DFT results

Crystal  Case  Functional  Remark  Result
amorphous SiO2 with 4.1 OH per nm²  etch step (*O)2Si(OH)2 + HF(g) + HF(g) → (*O)SiF(OH)2 + *OH + HF(g) (HF breaking the Si-O back bond, with a second HF as the proton's relay), at a site where one Si atom starts bonded to O at 1.60, O at 1.63, O at 1.64, O at 1.64 Å, 1.45 nm² cell  HSE06-D3(BJ)//r²SCAN+rVV10  not checked against measurements; one patch of a glass that a learned potential made; one site of one small amorphous model; the surface is metastable, as it has a lower form  co-adsorption energy of both molecules before reaction (negative if bound) -1.26 eV; reaction energy (from the separated reactants to the separated products) -0.35 eV; reaction energy (from the separated reactants to the separated products, at the best site found) -0.73 eV; reaction energy (from the separated reactants to the adsorbed products, before desorption) -0.58 eV
amorphous Si3N4 with 4.3 NH2 and 4.3 NH per nm²  etch step (*N)3Si(NH2) + HF(g) + HF(g) → (*N)3SiF + HF(g) + NH3(g) (HF replacing NH2, with a second HF as the proton's relay), 1.16 nm² cell, Si site starting with 1.73, 1.73, 1.79 and 1.79 Å bonds to N  rev-vdW-DF2//r²SCAN+rVV10  not checked against measurements; a proton is already shared or passed in the adsorbed state; one patch of a glass that a learned potential made; one site of one small amorphous model; the surface is metastable, as it has a lower form  co-adsorption energy of both molecules before reaction (negative if bound) -1.80 eV